First-principles data

Q: What does LAK on r2SCAN geometries give for an O atom (bonded to 1 In, 1 Ga and 2 Zn; 2.47 Å from the defect) at an O vacancy (charge 0; the missing O was bonded to 1 In, 1 Ga and 1 Zn; nearest metals Ga at 1.5 Å, In at 1.7 Å, Zn at 2.0 Å, Ga at 3.1 Å and Zn at 3.5 Å) in amorphous mixed oxide of indium, gallium and zinc in the atomic proportions 2:1:1 (remark: such values missed their lab check; a learned potential made the glass)?
A: The quadrupole coupling C_Q of ¹⁷O is -3.09 MHz.

Task: estimate the DD-PBE0 result for a peroxo species hosting self-trapped holes (charge state +2) in amorphous In-Ga-Zn-O (cation composition 5:1:3) (sites at the valence band top, averaged) (remark: a learned potential made the glass; not checked against measurements, and a related check on crystals missed).
Answer: transition level below conduction band (+2/0) 1.59 eV and transition level above valence band (+2/0) 1.25 eV

Q: What does PBEsol ΔSCF on HSE06+D3(BJ) geometries give for an O atom (bonded to 1 H at 0.95 Å and 1 Al at 1.72 Å with an angle of 125°; 0.9 Å into the amorphous Al2O3 from the interface) in a stack of a-Al₂O₃ on monolayer MoS₂ (remark: atoms' shifts narrowly missed their lab check; one small model of the interface)?
A: The core-level O 1s binding-energy shift (relative to the mean line inside the amorphous Al2O3) is 0.71 eV, the initial-state part of the O 1s shift (relative to the mean line inside the amorphous Al2O3) is 0.65 eV and the final-state (screening) part of the O 1s shift (relative to the mean line inside the amorphous Al2O3) is 0.06 eV.

Q: What does optB88-vdW//rev-vdW-DF2 give for SiH₃Br(ads) on TaSi₂(10-12) with Si termination (remark: the same calculation in rev-vdW-DF2 missed its lab check on binding energies)?
A: The harmonic free energy of adsorption at 10 Pa (200 °C) is 0.70 eV, the harmonic free energy of adsorption at 10 Pa (300 °C) is 0.92 eV and the harmonic free energy of adsorption at 10 Pa (400 °C) is 1.13 eV.

Q: What does scalar-relativistic CCSD(T) give for a neutral Ne atom interacting with a neutral Si atom in vacuum (state: lowest found, energy reference: free atoms) (remark: not checked against measurements)?
A: The interaction energy (0.1 Å apart) is 10477.5 eV, the interaction energy (0.125 Å apart) is 7360.6 eV, the interaction energy (0.15 Å apart) is 5444.5 eV, the interaction energy (0.2 Å apart) is 3257.4 eV, the interaction energy (0.25 Å apart) is 2069.2 eV and the interaction energy (0.3 Å apart) is 1369.4 eV.

Q: What does rev-vdW-DF2 give for Ni/Si-terminated NiSi(010) with one Ni atom 0.1 Å below the surface replaced by C (indexed with b < a < c, C off-site after relaxation) (remark: this method missed its lab check on pure metals; a host atom moved far off its site)?
A: The substitution energy (C taken from gaseous CH4 minus 2 H2, Ni returned to ferromagnetic solid Ni) is 2.73 eV and the segregation energy (from the like site 5.0 Å deep, negative if this site is favored) is -1.68 eV.

Task: estimate the ωB97M-V//ωB97X-D3(BJ) result for the gas-phase dissociation Ti(NMe2)(OH)2⁻ → Ti(NMe2)(OH)⁻ + OH (remark: not checked against measurements; a ground state's spin is unsure).
Answer: dissociation energy at 0 K 4.89 eV

Task: estimate the LAK on r2SCAN geometries result for a Zn atom (bonded to 4 O; 2.98 Å from the defect) at an O vacancy (charge +2; the missing O was bonded to 2 Ga and 1 Zn; nearest metals Ga at 2.1 Å, Zn at 2.2 Å, Ga at 2.6 Å, Zn at 3.0 Å and In at 3.2 Å) in InGaZnO₄ in the amorphous phase (remark: such values missed their lab check; a learned potential made the glass; the sign means little, as η is near 1).
Answer: quadrupole coupling C_Q of ⁶⁷Zn 27.8 MHz

Task: estimate the PBE0-D3(BJ) result for the gas-phase reaction SnMe3(NH2) → SnMe2(NH2) + Me.
Answer: Sn-C distance to the leaving ligand in the reactant 2.152 Å, total Wiberg-Mayer bond order to the leaving ligand 0.83, relaxed force constant of the bond that breaks 207 N/m, Bader charge on the leaving ligand in the reactant -0.40 e and electronic dissociation energy to unrelaxed fragments 319 kJ/mol

Task: estimate the r2SCAN+rVV10 result for SrHfO₃ in its perovskite form (epitaxial (111) film, -2% in-plane biaxial strain, P21/c symmetry, axes apc ≤ bpc ≤ cpc) (remark: this method missed its lab check; r2SCAN+rVV10 missed a lab check of how strain shifts anatase's soft mode).
Answer: soft-mode frequency along a 134 cm-1, soft-mode frequency along b 218 cm-1, soft-mode frequency along c 218 cm-1, soft-mode share of the ionic permittivity along a 0.10, soft-mode share of the ionic permittivity along b 0.18 and soft-mode share of the ionic permittivity along c 0.18

Task: estimate the DFT (LDA) result for Y-doped rocksalt Zn₀.₆₇Mg₀.₃₃O with Y on 4.17% of cation sites and charge-compensating cation vacancies on 2.08% (0 GPa, Zn₂₉Mg₁₆Y₂O₄₈ quasirandom supercell, single configuration) (remark: the same calculation in HSE06 missed its lab check).
Answer: calculated band gap (counting any defect levels) 1.84 eV

Task: estimate the ωB97M-V//ωB97X-D3(BJ) result for the reaction TeHBr(g) → TeH(g) + Br(g) (remark: not checked against measurements).
Answer: bond dissociation energy at 0 K 1.93 eV

Task: estimate the DD-PBE0 result for an O₂_i molecule in a-In-Ga-Zn-O at an In:Ga:Zn atomic ratio of 2:1:3 (at a site beside a void where it rests at charge 0 as a triplet O2 molecule, with O bonded to Zn at 2.32 Å, and O bonded to Zn at 2.35 Å) (remark: a learned potential made the glass; not checked against measurements, and a related check on crystals missed; one site in one model; includes a lasting rearrangement of the glass).
Answer: transition level below conduction band (0/-2) 1.26 eV and transition level below conduction band (0/-1) 1.29 eV

Task: estimate the DFT-HSE06 result for an O vacancy near the interface of amorphous SiO2 on amorphous InGaZnO4 (model 2) (5.3 Å into the amorphous SiO2 from interface 2, total charge +1, reaction: among the atoms of Si-H-Si, a step that breaks O-Si and Si-H and forms Si-Si and O-H) (remark: one path at one site in one model; an end point may not be fully relaxed; may include a change elsewhere in the stack; the path dips below its start; the products have a lower arrangement; not checked against measurements).
Answer: reaction energy (final less initial state) 1.29 eV

Q: What does rev-vdW-DF2 give for splitting of chemisorbed SiICH₃ into adsorbed SiCH₃ and an iodine adatom on Si-terminated NbSi₂(10-12) (remark: not checked against measurements)?
A: The reaction energy (each species adsorbed separately) is -0.98 eV.

Task: estimate the RPBE ΔSCF on r2SCAN+rVV10 geometries result for an N atom (bonded to 2 C and Zr, and to Ir of the surface; one of 3 alike) of intact adsorbed ZrCp(NMe2)3 on Ir(111) (clean surface) (areal coverage of 0.98 per square nanometer) (remark: not checked against measurements; at best metastable, as a reacted form is lower).
Answer: core-level N 1s binding-energy shift (relative to N bonded to 2 C and Zr in gaseous ZrCp(NMe2)3, after adding the adsorbate-free surface's work function) 1.37 eV

Q: What does r2SCAN+rVV10 give for initially clean Rh(100) after adsorption of 10.5 O atoms per nm² (1.15 nm² surface cell) (remark: a rebuilt layer, which a real surface needn't reach; its electronic state is in doubt)?
A: The mean Bader charge before the modification (surface Rh bonded to 2 O of the added atoms) is -0.04 e, the mean Bader charge after the modification (surface Rh bonded to 2 O of the added atoms) is 0.49 e, the mean length of the intact back bonds to Rh before the modification (surface Rh bonded to 2 O of the added atoms) is 2.653 Å and the mean length of the intact back bonds to Rh after the modification (surface Rh bonded to 2 O of the added atoms) is 2.772 Å.

Q: What does PBE0-D3(BJ)//ωB97X-D3(BJ) give for an intermediate of the gas-phase ligand exchange Al(CH3)2Cl + Al(C2H5)3 → Al(C2H5)(CH3)Cl + Al(C2H5)2(CH3) (singlet, with both the old and the new bonds) (remark: not checked against measurements)?
A: The enthalpy at 298 K relative to the separated reactants is -98.5 kJ/mol.

Task: estimate the r2SCAN-D4//ωB97X-D3(BJ) result for gaseous TiCp⁻ (triplet, anion of: (cyclopentadienyl)titanium) (remark: a ground state's spin is unsure; an electronic state is unsure).
Answer: electronic energy of the quintet relative to the triplet -0.15 eV

Q: What does DD-PBE0 give for a single F-for-O substitution in an amorphous oxide with cation composition In:Ga:Zn = 1:2:1 (where the host O had one 1.86 Å bond to Ga and two bonds to In of 2.06 and 2.16 Å) (remark: a learned potential made the glass; not checked against measurements; one site in one model; may include the glass's own relaxation; the ion has left its site, so it's more like an interstitial near a neutral vacancy)?
A: The transition level below conduction band (+1/-1) is 0.18 eV.

Task: estimate the RPBE result for pseudomorphic Nb on Al(100) (remark: the same calculation in r2SCAN+rVV10 missed its lab check on wetting).
Answer: energy per atom to add monolayer 1 from the unstrained bulk metal (negative if it wets) 0.47 eV, energy per atom to add monolayer 2 from the unstrained bulk metal 0.08 eV, energy per atom to add monolayer 3 from the unstrained bulk metal 0.13 eV, change in surface energy from the first monolayer, against the bulk metal 0.92 J/m², binding energy per atom of the first monolayer against free atoms (positive if bound) 5.91 eV and energy per atom to bury the first monolayer under the substrate's top layer -0.83 eV

Q: What does transition-state theory on rev-vdW-DF2//r2SCAN+rVV10 give for the reaction O-H* + SiMe2Cl2 → O-SiMe2Cl* + HCl (SiMe2Cl2 = dichlorodimethylsilane) on amorphous SiO2 with 4.1 OH per nm² (1.45 nm² cell, gas at 10 Pa) (remark: this method missed its lab check on sticking probabilities; one patch of a glass that a learned potential made; the adsorbed and transition states count from slightly different forms of the surface; the reference surface relaxed to a lower form; the slab has a lower form)?
A: The log10 of the net rate per site in s⁻¹, ignoring competing reactions (150 °C) is -5.3, the log10 of the net rate per site in s⁻¹, ignoring competing reactions (250 °C) is -4.5, the log10 of the net rate per site in s⁻¹, ignoring competing reactions (350 °C) is -3.9 and the log10 of the net rate per site in s⁻¹, ignoring competing reactions (450 °C) is -3.5.

Task: estimate the scalar-relativistic r2SCAN result for a neutral Mn atom interacting with a neutral W atom in vacuum (spin treatment: unrestricted, state: lowest found) (remark: spin-contaminated, so the true ground state's may differ).
Answer: net number of unpaired spins (1.8 Å apart) 1 and net number of unpaired spins (2 Å apart) 1

Task: estimate the DFT-r2SCAN result for an O atom (bonded to 1 Ga and 3 Zn; 3.12 Å from the defect) at interstitial H (charge -1; as H on metal; nearest metals Zn at 1.6 Å, Zn at 1.7 Å, Zn at 2.2 Å, Zn at 2.8 Å and Zn at 3.2 Å) in amorphous gallium-zinc oxide (1:5 Ga:Zn) (remark: not checked against measurements; a learned potential made the glass; usually not the lowest form at this charge; includes a lasting rearrangement of the glass; without the cell's charged background, about 0.2 eV higher per unit of positive charge; with the core hole its sign may differ).
Answer: initial-state O 1s binding-energy shift (relative to its element's mean in the defect-free film) 0.00 eV and initial-state O 1s binding-energy shift (relative to the same atom without the defect) -0.06 eV